Within r2SCAN, NiAs on GaP(001) is found to have an interface energy of 1.00 J/m^2.
BeTiN2 [#33] was studied in HSE06, where its calculated minimum vertical gap between the valence and conduction bands equals 3.56 eV.
I4/mcm Mo2B(001) on F-43m AlP(100) was studied in r2SCAN+rVV10, where its shortest distance across the interface equals 2.31 Å and its interface dipole potential step ΔV equals -0.908 eV.
Within r2SCAN+rVV10, the interface between Nb(110) and Ti2N(110) is found to have a work of separation of 3.70 J/m^2, an effective work of adhesion min(W_sep, 2γ_metal) of 3.70 J/m^2, a θc of 60.4 ° and an interface spacing of 1.65 Å.
Ti5Si4(001) [P4_12_12] on top of CaO(100) [Fm-3m] was studied in r2SCAN+rVV10 with HSE06 band edges (remark: this method failed a lab check: a barrier's change between two metals on one substrate), where its n-type Schottky barrier height equals 1.65 eV and its p-type Schottky barrier height equals 3.66 eV.
a HfSi(210) [Pnma]/AlGaN2(100) [Pmc2_1] [wurtzite (11-20)] stack was studied in r2SCAN+rVV10, where its shortest distance across the interface equals 2.14 Å and its interface dipole potential step ΔV equals 0.00771 eV.
Within r2SCAN+rVV10, a SrF2(111) [Fm-3m]/Ba2ZrO4(001) [I4/mmm] stack is found to have a work of separation of 0.430 J/m^2, a shortest distance across the interface of 2.67 Å and an interface dipole potential step ΔV of 0.628 eV.
the interface between V(110) and La2O3(0001) was studied in r2SCAN+rVV10 (remark: this method failed a lab check: a work of adhesion's change between two substrates), where its work of separation equals 1.99 J/m^2, its effective work of adhesion min(W_sep, 2γ_metal) equals 1.99 J/m^2 and its θc equals 109 °.
Within a dielectric-dependent hybrid with spin–orbit coupling, the junction between NaSbO3 and AgNbO3 grown on SrTiO3(001) (remark: this method failed a lab check: barrier for electrons) is found to have a conduction band discontinuity ΔEc (positive if higher in AgNbO3) of 0.431 eV.
Within r2SCAN+rVV10, P42/mnm TaO2(101) on Pnma SnSe(100), fit 2 (remark: this method failed a lab check: work of separation) is found to have a work of separation of 0.575 J/m^2.
Fm-3m KF(100) on Pnma LaBO3(101) was studied in r2SCAN+rVV10, where its work of separation equals 0.749 J/m^2, its shortest distance across the interface equals 2.44 Å and its interface dipole potential step ΔV equals -1.18 eV.
PrIr4Ga [#187] was studied in r2SCAN, where its volume equals 17.6 Å3/atom.
Im-3m W(110) on I4/mcm Ta5Ge3(211) was studied in r2SCAN+rVV10, where its work of separation equals 4.80 J/m^2, its shortest distance across the interface equals 2.45 Å and its CPD equals 0.517 eV.
the interface between Ni(111) and CaO(001) was studied in r2SCAN+rVV10 (remark: this method failed a lab check: a work of adhesion's change between two substrates), where its work of separation equals 0.990 J/m^2, its effective work of adhesion min(W_sep, 2γ_metal) equals 0.994 J/m^2 and its θc equals 127 °. In the lab, Ni on CaO shows a work of adhesion of 0.697 J/m² (liquid metal, sessile drop).
a GaN(11-20) [P6_3mc]/K3P(10-10) [P6_3/mmc] stack was studied in r2SCAN+rVV10, where its work of separation equals 0.763 J/m^2, its shortest distance across the interface equals 2.43 Å and its interface dipole potential step ΔV equals 2.22 eV.
MgB2C2 [#64] was studied in r2SCAN, where its incompressibility equals 165 GPa.